Simulation summary

4H-SiC (space group #186), Si_C–Cᵢ complex, 4H polytype, charge +1, spin 1/2, on the quasi-cubic site of C, about Cs symmetry, nucleus: Si with 3 C at 1.85 to 1.87 Å and 1 Si at 2.18 Å, 2.93 Å from the atom with the most spin, mean of 2 alike; DD-PBE0 on HSE06 geometries (remark: this charge is never the stable one; the isotropic part lacks core polarization); isotropic ²⁹Si hyperfine coupling a -56.1 MHz; axial ²⁹Si hyperfine coupling b (A∥ = a + 2b) -6.31 MHz
diamond cubic Si (space group Fd-3m), S on Si's site next to interstitial H, charge 0, spin 1/2, about C3v symmetry, nucleus: Si with 4 Si at 2.35 to 2.36 Å, 5.88 Å from the atom with the most spin, mean of 3 alike; DD-PBE0 on HSE06 geometries (remark: the cell is far too small for this state; the isotropic part lacks core polarization); isotropic ²⁹Si hyperfine coupling a -18.2 MHz; axial ²⁹Si hyperfine coupling b (A∥ = a + 2b) -0.34 MHz